DFT results

TlIn3H4O4 [P1] | PBEsol | calculated direct band gap 0.549 eV
Co2LiSn [Fm-3m] | rMS-RPBEl | DOS near EF (about ±0.2 eV) 0.452 states/eV per atom | average Fermi velocity 4.970 10⁵ m/s
Li4ZnN2 [R-3m] | PET-OMat-S (machine-learned potential) | volume 10.5 Å³ per atom
NiAs-type magnesium monosulfide | r²SCAN | calculated E_gap 4.06 eV